Calculated properties

According to DFT (r2SCAN), Ca2 Ge7 O16 [#117] has a shear modulus of 35 GPa and an E of 97 GPa.

At the DFT (r2SCAN) level, MnCo3Ge2 [Pmma] shows a shear modulus of 62 GPa and an E of 166 GPa.

At the DFT (r2SCAN) level, Fe3 Ir13 [#38] shows a shear modulus of 183 GPa and an E of 461 GPa.

At the DFT (r2SCAN) level, Cr7 Mo1 O32 Sr8 [#1] shows a shear modulus of 28 GPa and an E of 73 GPa.

According to DFT (r2SCAN), Nb5W4 [I4/mmm] has a shear modulus of 69 GPa and an E of 188 GPa.

According to r²SCAN+U, Cr1 O6 Sc1 Te1 [#163] has a shear modulus of 97 GPa and an E of 246 GPa.

At the r²SCAN+rVV10 level, Na1 O3 Pa1 [#221] shows a shear modulus of 60 GPa and an E of 159 GPa.

According to r²SCAN+rVV10, 2H-AgGaO2 has a shear modulus of 48 GPa and an E of 131 GPa.

At the DFT (r2SCAN) level, Mg2 Pt1 Sc1 [#225] shows a shear modulus of 37 GPa and an E of 97 GPa.

At the DFT (r2SCAN) level, Er1 O3 Sm1 [#62] shows a shear modulus of 72 GPa and an E of 188 GPa.

At the DFT (r2SCAN) level, La2O [P4/mmm] shows a shear modulus of 29 GPa and an E of 77 GPa.

According to DFT (r2SCAN), Er1 Ga1 Pd1 [#62] has a shear modulus of 28 GPa and an E of 78 GPa.

According to DFT (r2SCAN), Pd13 Se2 [#2] has a shear modulus of 25 GPa and an E of 70 GPa.

At the DFT (r2SCAN) level, δ-NiIn [Pm-3m] shows a shear modulus of 46 GPa and an E of 124 GPa.

According to r²SCAN+rVV10, Ga2 La1 [#191] has a shear modulus of 60 GPa and an E of 141 GPa.

At the DFT (r2SCAN) level, TiMoN2 [P-6m2] shows a shear modulus of 175 GPa and an E of 445 GPa.